Q: What does RPBE//rev-vdW-DF2 give for the reaction Ru(acac)3(g) + 24 N2O(g) → Ru(s) + 15 CO2(g) + 21/2 H2(g) + 24 N2(g) (acac: acetylacetonate) (remark: this method missed its lab check, putting depositions too far uphill)?
A: The reaction energy without zero-point or thermal corrections is -55.82 eV, the free energy of reaction, ΔG_r, at 200 °C and a partial pressure of 1 bar for each gas is -75.03 eV, the free energy of reaction, ΔG_r, at 300 °C and a partial pressure of 1 bar for each gas is -78.38 eV and the free energy of reaction, ΔG_r, at 400 °C and a partial pressure of 1 bar for each gas is -81.79 eV.

Task: estimate the r2SCAN+rVV10//rev-vdW-DF2 result for the reaction MoO2Cl2(g) + H2O(g) → Mo(s) + 3/2 O2(g) + 2 HCl(g) (remark: this method missed its lab check, putting depositions too far uphill).
Answer: reaction energy without zero-point or thermal corrections 7.77 eV, free energy of reaction, ΔG_r, at 200 °C and a partial pressure of 1 bar for each gas 6.68 eV, free energy of reaction, ΔG_r, at 300 °C and a partial pressure of 1 bar for each gas 6.49 eV and free energy of reaction, ΔG_r, at 400 °C and a partial pressure of 1 bar for each gas 6.31 eV

Q: What does rev-vdW-DF2 give for the reaction Ir(acac)3(g) + 24 N2O(g) → Ir(s) + 15 CO2(g) + 21/2 H2(g) + 24 N2(g) (acac: acetylacetonate) (remark: this method missed its lab check, putting depositions too far uphill)?
A: The reaction energy without zero-point or thermal corrections is -52.38 eV, the free energy of reaction, ΔG_r, at 200 °C and a partial pressure of 1 bar for each gas is -71.73 eV, the free energy of reaction, ΔG_r, at 300 °C and a partial pressure of 1 bar for each gas is -75.10 eV and the free energy of reaction, ΔG_r, at 400 °C and a partial pressure of 1 bar for each gas is -78.53 eV.

Q: What does r2SCAN+rVV10//rev-vdW-DF2 give for the reaction Rh(C2H4)2Cp(g) + 9 O2(g) → Rh(s) + 9 CO2(g) + 13/2 H2(g) (remark: this method missed its lab check, putting depositions too far uphill)?
A: The reaction energy without zero-point or thermal corrections is -35.31 eV, the free energy of reaction, ΔG_r, at 200 °C and a partial pressure of 1 bar for each gas is -38.98 eV, the free energy of reaction, ΔG_r, at 300 °C and a partial pressure of 1 bar for each gas is -39.56 eV and the free energy of reaction, ΔG_r, at 400 °C and a partial pressure of 1 bar for each gas is -40.16 eV.